First-principles data

ZrCo2Si2 (I4/mmm, No. 139) | PET-OMat-S (machine-learned potential) | volume: 13.6 Å^3/atom
LaLuNb2O8 (Cm, No. 8) | DFT-PBEsol | volume: 13.2 Å^3/atom
W2TiCuAl8 (P312, No. 149) | DFT-r2SCAN | volume: 15.0 Å^3/atom
ZrCuSiAs-type LaZnAsO | PET-MAD-S 1.6 (machine-learned potential) | volume: 19.0 Å^3/atom